First-principles data

At the MACE-MPA-0 (machine-learned potential) level, In2ScYN4 (R3m, No. 160) shows an elastic stiffness c44 of 81.47 GPa, a polycrystalline Poisson's ratio ν (Hill average) of 0.254, a vL (polycrystal) of 6.503 km s⁻¹, a transverse sound velocity vt of the polycrystalline aggregate of 3.733 km s⁻¹ and a θD^el of 523.3 K.
According to EAM (force field), W5Al4 (I4/mmm, No. 139) (remark: doubtful: it relaxed to a cell whose proportions differ from the given one's by over 8%) has an elastic stiffness c44 of 66.78 GPa and a polycrystalline Poisson's ratio ν (Hill average) of 0.353.
At the MACE-MPA-0 (machine-learned potential) level, PtCoGeSi3 (R3m, No. 160) shows an elastic stiffness c44 of 44.01 GPa, a polycrystalline Poisson's ratio ν (Hill average) of 0.377, a vL (polycrystal) of 5.309 km s⁻¹, a transverse sound velocity vt of the polycrystalline aggregate of 2.356 km s⁻¹ and a θD^el of 319.8 K.
At the SevenNet-0 (machine-learned potential) level, Sc2MgSiS6 (R-3, No. 148) shows an elastic stiffness c44 of 26.93 GPa, a polycrystalline Poisson's ratio ν (Hill average) of 0.300, a vL (polycrystal) of 5.845 km s⁻¹, a transverse sound velocity vt of the polycrystalline aggregate of 3.121 km s⁻¹ and a θD^el of 383.4 K.
At the SevenNet-l3i5 (machine-learned potential) level, NbTlLi2O4 (I-42m, No. 121) shows an elastic stiffness c44 of 9.40 GPa and a polycrystalline Poisson's ratio ν (Hill average) of 0.357.
At the PET-MAD-S 1.6+D3(BJ) (machine-learned potential) level, TiAg2Cl6 (R-3, No. 148) (constrained to the Ag2ZrCl6 lattice) shows an elastic stiffness c44 of 6.49 GPa and a polycrystalline Poisson's ratio ν (Hill average) of 0.275.
According to EAM (force field), PdCu2Al (P4/mmm) (remark: doubtful: it relaxed to a cell whose proportions differ from the given one's by over 8%) has an elastic stiffness c44 of 54.63 GPa and a polycrystalline Poisson's ratio ν (Hill average) of 0.375.
According to PET-MAD-S 1.6+D3(BJ) (machine-learned potential), Na2MgSiS4 (I-42m) has an elastic stiffness c44 of 11.71 GPa, a polycrystalline Poisson's ratio ν (Hill average) of 0.300, a vL (polycrystal) of 5.041 km s⁻¹, a transverse sound velocity vt of the polycrystalline aggregate of 2.692 km s⁻¹ and a θD^el of 332.6 K.
According to DFT (PBEsol), CoSr2Ge (R3m, No. 160) (constrained to the Sr2IrGe lattice) (remark: doubtful: differences from other cells or methods may come from unequal k-meshes, smearings or other settings) has an elastic stiffness c44 of 4.25 GPa.
At the MACE-MPA-0 (machine-learned potential) level, MoHfSi2C4 (P3m1, No. 156) (remark: doubtful: it relaxed to a cell whose proportions differ from the given one's by over 8%) shows an elastic stiffness c44 of 40.05 GPa and a polycrystalline Poisson's ratio ν (Hill average) of 0.359.
According to MACE-MPA-0 (machine-learned potential), NbTaCo3Ir (R3m) has an elastic stiffness c44 of 99.64 GPa, a polycrystalline Poisson's ratio ν (Hill average) of 0.340, a vL (polycrystal) of 5.535 km s⁻¹, a transverse sound velocity vt of the polycrystalline aggregate of 2.725 km s⁻¹ and a θD^el of 382.1 K.
According to PET-MAD-S 1.6 (machine-learned potential), Lu3C2 (P-3m1, No. 164) has an elastic stiffness c44 of 42.67 GPa and a polycrystalline Poisson's ratio ν (Hill average) of 0.238.
At the PET-OMAD-S (machine-learned potential) level, W2ScNaO8 (P-3m1, No. 164) shows an elastic stiffness c44 of 12.24 GPa, a polycrystalline Poisson's ratio ν (Hill average) of 0.315, a vL (polycrystal) of 3.611 km s⁻¹, a transverse sound velocity vt of the polycrystalline aggregate of 1.878 km s⁻¹ and a θD^el of 249.5 K.
At the DFT (PBEsol) level, SnCoF6 (R-3, No. 148) shows an elastic stiffness c44 of 42.09 GPa, a highest spin magnetic moment among all atomic sites of 2.684 μB, a polycrystalline Poisson's ratio ν (Hill average) of 0.112, a vL (polycrystal) of 3.583 km s⁻¹, a transverse sound velocity vt of the polycrystalline aggregate of 2.369 km s⁻¹ and a θD^el of 324.9 K.
According to rev-vdW-DF2, Sc2ZnGeO6 (P-3m1, No. 164) has an elastic stiffness c44 of 25.70 GPa and a polycrystalline Poisson's ratio ν (Hill average) of 0.393.
At the DFT (PBEsol) level, Zn4NiMnGa2 (P4/mmm) (remark: not the ground state) shows an elastic stiffness c44 of 45.88 GPa and a highest spin magnetic moment among all atomic sites of 3.274 μB.